{"compound": "monoclinic Zr2FeGe", "space_group": "P2_1/m", "method": "r2SCAN", "average Zr Bader charge [e]": 1.35, "average Fe Bader charge [e]": -1.14, "average Ge Bader charge [e]": -1.56}
{"compound": "orthorhombic Sr2InGe", "space_group": "Amm2", "method": "r2SCAN", "average Sr Bader charge [e]": 1.33, "average In Bader charge [e]": -1.07, "average Ge Bader charge [e]": -1.60}
{"compound": "rhombohedral MgIn4GeSe8", "space_group": "R3m", "method": "r²SCAN+rVV10", "average Mg Bader charge [e]": 1.65, "average In Bader charge [e]": 1.24, "average Ge Bader charge [e]": 0.80, "average Se Bader charge [e]": -0.93}
{"compound": "orthorhombic ordered LaGe0.5Si1.5", "space_group": "Fmmm", "method": "r2SCAN", "average La Bader charge [e]": 1.44, "average Ge Bader charge [e]": -0.87, "average Si Bader charge [e]": -0.67}
{"compound": "HfPd2Al5", "space_group": "I4/mmm", "method": "r2SCAN", "average Hf Bader charge [e]": 0.72, "average Pd Bader charge [e]": -1.99, "average Al Bader charge [e]": 0.65}
{"compound": "cubic TiMnRuRh", "space_group": "F-43m", "method": "r2SCAN", "average Ti Bader charge [e]": 1.50, "average Mn Bader charge [e]": 0.69, "average Ru Bader charge [e]": -1.03, "average Rh Bader charge [e]": -1.15}
{"compound": "Li3GaP2", "space_group": "Ibam", "method": "r2SCAN", "average Li Bader charge [e]": 0.88, "average Ga Bader charge [e]": 0.70, "average P Bader charge [e]": -1.67}
{"compound": "tetragonal IrPd3", "space_group": "I4/mmm", "method": "r2SCAN", "average Ir Bader charge [e]": -0.06, "average Pd Bader charge [e]": 0.02}
{"compound": "rhombohedral Tl2PbOsO6", "space_group": "R-3", "method": "r2SCAN", "average Tl Bader charge [e]": 0.91, "average Pb Bader charge [e]": 1.47, "average Os Bader charge [e]": 2.85, "average O Bader charge [e]": -1.02}
{"compound": "ScRu4Ge3", "space_group": "I4/mmm", "method": "r2SCAN", "average Sc Bader charge [e]": 1.50, "average Ru Bader charge [e]": -0.57, "average Ge Bader charge [e]": 0.26}
{"compound": "tetragonal Sr8P5Br", "space_group": "I-4", "method": "r²SCAN+rVV10", "average Sr Bader charge [e]": 1.39, "average P Bader charge [e]": -2.05, "average Br Bader charge [e]": -0.91}
{"compound": "monoclinic Sr2LaRhO6", "space_group": "P2_1/c", "method": "r2SCAN", "average Sr Bader charge [e]": 1.62, "average La Bader charge [e]": 2.06, "average Rh Bader charge [e]": 1.85, "average O Bader charge [e]": -1.19}
{"compound": "NiCo2Se4", "space_group": "Fd-3m", "method": "r2SCAN", "average Ni Bader charge [e]": 0.36, "average Co Bader charge [e]": 0.54, "average Se Bader charge [e]": -0.36}
{"compound": "trigonal Ti2Au3Zn", "space_group": "P-3m1", "method": "r2SCAN", "average Ti Bader charge [e]": 1.44, "average Au Bader charge [e]": -1.12, "average Zn Bader charge [e]": 0.49}
{"compound": "trigonal Ag4ZnAl7", "space_group": "P-3m1", "method": "r2SCAN", "average Ag Bader charge [e]": -0.84, "average Zn Bader charge [e]": -0.66, "average Al Bader charge [e]": 0.57}
{"compound": "hexagonal Ba3MgIr2O9", "space_group": "P6_3/mmc", "method": "r2SCAN", "average Ba Bader charge [e]": 1.61, "average Mg Bader charge [e]": 1.78, "average Ir Bader charge [e]": 1.90, "average O Bader charge [e]": -1.16}